NaHTe [P2_1/m] by HSE06 => computed band gap 2.95 eV
mu-Ni7Nb6 by vdW-DF2 => computed band gap 0.00 eV
Pt4VGe3 [I4/mmm] by PBEsol => computed band gap 0.00 eV
Ta3NaK2O9 [P-3m1], -0.8% equibiaxial strain in (0001) by MVS => computed band gap 2.93 eV
CsZnInCl6 [P312] by r²SCAN => computed band gap 4.38 eV
ScLa2Te [Cmme] by r²SCAN => computed band gap 0.00 eV
Cd3S2Te [Cc] by mBJ => computed band gap 2.01 eV
Al2PAs [R3m] by DSH => computed band gap 2.20 eV
CoW4Nb5 [P4/mmm], +1.5% equibiaxial strain in (100) by HSE06 (remark: not the ground state; doubtful) => computed band gap 0.00 eV
GeSeO [P31] by HSE06 => computed band gap 2.51 eV
Sb2O3 [P6_3mc], 8 GPa by r²SCAN => computed band gap 1.05 eV [observed: Sb2O3 (phase not stated) at ambient pressure: band gap 4.2 eV]
bcc Nb, +0.8% equibiaxial strain in (110) by optB88-vdW => computed band gap 0.00 eV [observed: unstrained Nb (Im-3m): band gap 0 eV (a metal, no gap)]